First-principles data

Task: estimate the r2SCAN meta-GGA result for the Mg-Sc-Hf compound MgSc2Hf (space group P4/mmm).
Answer: density of states within about 0.2 eV of the Fermi level 0.917 states/eV per atom and mean Fermi velocity 2.472 10⁵ m/s